Calculated properties

cubic Mg<sub>2</sub>Pd<sub>6</sub>H (Fm-3m) was studied in r2SCAN meta-GGA, where its EFG tensor eigenvalue V<sub>zz</sub> for Mg equals 0.00 ×10²¹ V/m², its EFG tensor eigenvalue V<sub>zz</sub> for Pd equals -5.52 ×10²¹ V/m², its (V<sub>xx</sub> − V<sub>yy</sub>)/V<sub>zz</sub> at the Pd site equals 0.00, its absolute value of eQV_zz/h at the palladium nucleus equals 88.1 MHz, its max. NQR freq. (Pd) equals 26.4 MHz and its EFG tensor eigenvalue V<sub>zz</sub> for H equals 0.00 ×10²¹ V/m².